Simulation summary

rev-vdW-DF2 run on MoO* → Mo* + O* on Mo(321) finished: Mo-O distance in the transition state (breaking bond) = 2.59 Å, magnitude of the transition state's imaginary frequency (rigid slab) = 78 cm-1, net Bader charge on the adsorbate in the transition state = -0.98 e, zero-point correction to the forward barrier = -0.02 eV